{"compound": "amorphous HfO2 with 6.7×10¹⁴ OH/cm²", "system": "reaction MoOCl4 → MoOCl3* + Cl*, simulation cell cross-section 1.19 nm²", "method": "HSE06-D3(BJ)//r2SCAN+rVV10", "remark": "r2SCAN+rVV10 missed its lab check on barriers; a lower path may exist; a proton moves first, over the path's highest saddle; includes a rearrangement of the surface; one patch of a glass that a learned potential made; other bonds change too", "barrier height measured from the adsorbed state [eV]": 0.24}